Computed values

formula  space group  system  functional  remark  result
Ta5Nb4  I4/mmm  -  PBEsol+DMFT  -  max. long-lived d moment (PM state) 0.104 μB; largest instantaneous d-electron local moment 1.734 μB; m*/m_band 1.053
Ga2AlN3  P3m1  -1% biaxial strain in the (0001) plane  HSE06 hybrid DFT  -  relative change in the (0001) interplanar spacing 0.472 %
AuIn2  Pnma  -3% biaxial strain in the (001) plane, other dimensions held  DFT (PBEsol)  -  density of states N(E) averaged over approximately EF ± 0.4 eV 0.360 states/eV per atom; total energy per atom referenced to zero strain 22.43 meV per atom; average in-plane stress (σxx + σyy)/2 (tensile > 0) -5.631 GPa
willemite-type Zn2GeO4  -  -3% uniaxial strain along [0001]  PET-OMAD-S+D3(BJ) (machine-learned potential)  -  lowest ω_opt(Γ) (< 0 if imaginary) 58.77 cm-1
MgSc2Se2Te2  C2  on the lattice of MgAl2Se2Te2  DFT (PBEsol)  -  hole effective mass mh* harmonically averaged over directions 1.563 mₑ
BaPb3S4  Cmmm  -  AM05  -  Debye characteristic temperature from elastic data 227.3 K
Pb2CdCl6  P-31m  -  rev-vdW-DF2  -  atomic volume 29.1 Å3/atom
CdSnAs2  Pmn21  -  DFT (PBEsol)  -  density of states N(E) averaged over approximately EF ± 0.4 eV 0.110 states/eV per atom; energy difference ΔE with respect to the I-42d ordered configuration 42.89 meV per atom
Pb3Mg3S2Se4  P-3m1  -  r2SCAN meta-GGA  -  enthalpy of formation -1.03 eV/atom
CoWF6  R-3  on the lattice of CoCrF6  DFT (PBEsol)  -  density of states N(E) averaged over approximately EF ± 0.2 eV 0.709 states/eV per atom; near-EF spin polarization -100 %; highest spin moment of any atom 2.388 μB
Mg3GeZn3O7  R3m  -  r2SCAN meta-GGA  -  atomic volume 12.4 Å3/atom
CuGeSiP3  Cm  -1.5% biaxial strain in the (100) plane  r2SCAN meta-GGA  -  density of states N(E) averaged over approximately EF ± 0.4 eV 0.159 states/eV per atom; total energy per atom referenced to zero strain 5.528 meV per atom; average in-plane stress (σxx + σyy)/2 (tensile > 0) -3.095 GPa
Mn4PAs3  Pm  +3.6% uniaxial strain along [001]  HSE06 hybrid DFT  -  magnetic moment per atom 1.46 μB per atom
Pt10CdIn  Cmmm  +1.6% biaxial strain in the (001) plane  r2SCAN meta-GGA  -  maximum first-shell bond length around indium 2.859 angstrom; relative change in the (001) interplanar spacing -2.251 %
Mg2SeTe  Pmn21  Pm order with 50% unlike pairs  r2SCAN meta-GGA  -  atomic volume 29.7 Å3/atom
Cs2RbRhO6  Fm-3m  +2% biaxial strain in the (001) plane  r²SCAN-L  doubtful: the average over energy may be far from the value at the Fermi level itself, and can even change the other way  density of states N(E) averaged over approximately EF ± 0.2 eV 1.527 states/eV per atom
MnN  I4/mmm  +2% biaxial strain in the (001) plane  DFT (PBEsol)  -  relative change in the (001) interplanar spacing -0.885 %
Sc7Ni2Te2  Imm2  -  r2SCAN meta-GGA  doubtful: it includes the strain energy of another functional's geometry  enthalpy of formation -0.70 eV/atom
NiOF3  C2/m  -  DFT-LDA  -  atomic volume 10.5 Å3/atom
kesterite Cu2ZnSnS4  -  -  HSE06 hybrid DFT  -  calculated band gap 1.49 eV
Zn2SbMn3O8  R-3m  -  DFT (PBEsol)  not the ground state; without LO-TO splitting  ω_max(Γ) 590 cm-1
Ti4Ta4TeSe3  I4mm  -  BEEF-vdW  -  atomic volume 20.2 Å3/atom
ScYSe3  P21/m  -  DFT-LDA  -  hole effective mass mh* harmonically averaged over directions 0.388 mₑ
Ca2Ir2Al7Cd  P2/m  -  PET-MAD-S 1.6 (machine-learned potential)  without LO-TO splitting  ω_max(Γ) 464 cm-1